## calcite-type FeCO<sub>3</sub>, +1% isotropic strain within the (11-20) plane
GGA-PBEsol results
lattice constant a: 4.699 Å
lattice constant c: 15.04 Å
density: 4.053 g/cm³
mean distance to the nearest neighbour: 1.454 Å
shortest distance from C to its first shell of neighbours: 1.292 Å
longest distance from C to its first shell of neighbours: 1.293 Å
experiment: unstrained FeCO3 (siderite, R-3c): density 3.8 g/cm³ (specific gravity of mineral); unstrained FeCO3 (siderite, calcite type, R-3c): a = 4.689, c = 15.373 Å